* Mo3 Re1 S8 (Pmm2), +1% uniaxial strain along [001], other dimensions held: rev-vdW-DF2 (remark: doubtful: a control may not isolate what it is meant to, or may not be quite as described) mean density of states in a window of roughly ±0.4 eV centred on E<sub>F</sub> 0.237 states/eV per atom
* RuCo3Si8 (C2/m), at 10 GPa: LDA mean density of states in a window of roughly ±0.4 eV centred on E<sub>F</sub> 0.395 states/eV per atom
* TiV2NbO8 (Pmmm), at 20 GPa: PBEsol mean density of states in a window of roughly ±0.4 eV centred on E<sub>F</sub> 0.458 states/eV per atom, spin polarisation of the electronic states near the Fermi level 73.93 %, maximum local spin moment 1.011 μ_B
* Sn3PbGe4Si4 (Cm), +1% uniaxial strain along [010], other dimensions held: revTPSS mean density of states in a window of roughly ±0.4 eV centred on E<sub>F</sub> 0.062 states/eV per atom
* CSi<sub>7</sub> (Pm): PBEsol mean density of states in a window of roughly ±0.4 eV centred on E<sub>F</sub> 0.066 states/eV per atom
* trigonal Al1 Ga1 Si6 Zr10 (P-31m): PBEsol mean density of states in a window of roughly ±0.4 eV centred on E<sub>F</sub> 0.583 states/eV per atom
* MnFePd (I4mm): PBE mean density of states in a window of roughly ±0.4 eV centred on E<sub>F</sub> 1.153 states/eV per atom, maximum local spin moment 2.554 μ_B
* W<sub>2</sub>V<sub>2</sub>S<sub>3</sub>Se<sub>5</sub> (P3m1), cell parameters taken from W<sub>2</sub>Mo<sub>2</sub>S<sub>3</sub>Se<sub>5</sub>: PBE+D3(BJ) mean density of states in a window of roughly ±0.4 eV centred on E<sub>F</sub> 0.291 states/eV per atom, spin polarisation of the electronic states near the Fermi level -19.98 %, maximum local spin moment 0.780 μ_B
* SnZrNb2S8 (P3m1): PBE mean density of states in a window of roughly ±0.4 eV centred on E<sub>F</sub> 0.342 states/eV per atom
* Ru<sub>2</sub>Co<sub>2</sub>NiSi<sub>10</sub> (R3m), uniaxially strained by +0.75% along [0001]: PBE mean density of states in a window of roughly ±0.4 eV centred on E<sub>F</sub> 0.353 states/eV per atom, ΔE vs. the undeformed cell 0.524 meV/atom, σ<sub>uniaxial</sub> (tensile > 0) 1.686 GPa
* orthorhombic Mo2 Re1 S8 W1 (Pmm2): LDA mean density of states in a window of roughly ±0.4 eV centred on E<sub>F</sub> 0.236 states/eV per atom
* PtTi (P4/mmm): PBE mean density of states in a window of roughly ±0.4 eV centred on E<sub>F</sub> 1.128 states/eV per atom
* AgCuAs2S2 (Pmn21), -1.5% uniaxial strain along [100], other dimensions held: PBEsol mean density of states in a window of roughly ±0.4 eV centred on E<sub>F</sub> 0.088 states/eV per atom, ΔE vs. the undeformed cell 1.421 meV/atom, σ<sub>uniaxial</sub> (tensile > 0) -1.382 GPa
* HfWO<sub>2</sub> (P-6): PBE mean density of states in a window of roughly ±0.4 eV centred on E<sub>F</sub> 0.560 states/eV per atom
* CaCo<sub>6</sub>Ge<sub>3</sub>Si<sub>3</sub> (P-6m2), at 3 GPa: rSCAN mean density of states in a window of roughly ±0.4 eV centred on E<sub>F</sub> 0.505 states/eV per atom
* TaReS2Te2 (Imm2): r2SCAN mean density of states in a window of roughly ±0.4 eV centred on E<sub>F</sub> 0.446 states/eV per atom
* ZrPt<sub>3</sub>Se<sub>8</sub> (P2/m), at 6 GPa: PBE+D3(BJ) mean density of states in a window of roughly ±0.4 eV centred on E<sub>F</sub> 0.298 states/eV per atom
* TiW<sub>2</sub>NbO<sub>8</sub> (Pmmm): PBEsol mean density of states in a window of roughly ±0.4 eV centred on E<sub>F</sub> 0.465 states/eV per atom
* Ti<sub>6</sub>AlSiC<sub>4</sub> (P-6m2), biaxial ε<sub>∥</sub> = -2.25%, (0001) plane: vdW-DF-C09 mean density of states in a window of roughly ±0.4 eV centred on E<sub>F</sub> 0.320 states/eV per atom
* CuMn<sub>2</sub>S<sub>4</sub> (Fd-3m), at 1.5 GPa: PBEsol mean density of states in a window of roughly ±0.4 eV centred on E<sub>F</sub> 0.462 states/eV per atom, spin polarisation of the electronic states near the Fermi level -56.07 %, maximum local spin moment 2.352 μ_B
* MnFePtNi (Pmm2): r2SCAN mean density of states in a window of roughly ±0.4 eV centred on E<sub>F</sub> 0.607 states/eV per atom, maximum local spin moment 3.865 μ_B
* Ti<sub>4</sub>S<sub>3</sub>Se<sub>3</sub>Te<sub>2</sub> (Pm), cell parameters taken from Mo<sub>4</sub>S<sub>3</sub>Se<sub>3</sub>Te<sub>2</sub>: LAK (remark: doubtful) mean density of states in a window of roughly ±0.4 eV centred on E<sub>F</sub> 0.533 states/eV per atom
* Mn<sub>3</sub>IrP (P-4m2): PBE mean density of states in a window of roughly ±0.4 eV centred on E<sub>F</sub> 0.947 states/eV per atom, maximum local spin moment 3.024 μ_B
* TiMn<sub>2</sub> (P6<sub>3</sub>/mmc): PBEsol mean density of states in a window of roughly ±0.4 eV centred on E<sub>F</sub> 1.313 states/eV per atom
* Ti<sub>2</sub>WMoS<sub>8</sub> (P3m1): GFN1-xTB (tight binding) (remark: doubtful: it relaxed to a cell whose proportions differ from the given one's by over 8%) mean density of states in a window of roughly ±0.4 eV centred on E<sub>F</sub> 0.385 states/eV per atom
* Co<sub>3</sub>NiSi<sub>8</sub> (Pm-3m): revPBE (remark: doubtful) mean density of states in a window of roughly ±0.4 eV centred on E<sub>F</sub> 0.289 states/eV per atom
* Zr<sub>3</sub>AlC<sub>2</sub> (P6<sub>3</sub>/mmc), cell parameters taken from Ti<sub>3</sub>AlC<sub>2</sub>: RPBE mean density of states in a window of roughly ±0.4 eV centred on E<sub>F</sub> 0.422 states/eV per atom
* Ti<sub>8</sub>C<sub>5</sub> (R-3m), uniaxially strained by +1.5% along [0001]: PBE mean density of states in a window of roughly ±0.4 eV centred on E<sub>F</sub> 0.520 states/eV per atom, ΔE vs. the undeformed cell 2.339 meV/atom, σ<sub>uniaxial</sub> (tensile > 0) 3.989 GPa
* TiTaNbCo<sub>9</sub> (P4mm): SCAN mean density of states in a window of roughly ±0.4 eV centred on E<sub>F</sub> 0.806 states/eV per atom
* VTaO4 (I-4m2), spins ferromagnetic: LDA mean density of states in a window of roughly ±0.4 eV centred on E<sub>F</sub> 0.487 states/eV per atom, spin polarisation of the electronic states near the Fermi level 89.54 %, maximum local spin moment 1.601 μ_B
* W<sub>5</sub>Ge<sub>3</sub> (P6<sub>3</sub>/mcm), biaxial ε<sub>∥</sub> = -0.5%, (10-10) plane: PBE mean density of states in a window of roughly ±0.4 eV centred on E<sub>F</sub> 0.679 states/eV per atom
* Ta<sub>4</sub>WVC<sub>6</sub> (P3m1), biaxial ε<sub>∥</sub> = -1.2%, (0001) plane: PBE mean density of states in a window of roughly ±0.4 eV centred on E<sub>F</sub> 0.377 states/eV per atom, ΔE vs. the undeformed cell 6.200 meV/atom, average of the two in-plane principal stresses (tension taken as positive) -7.493 GPa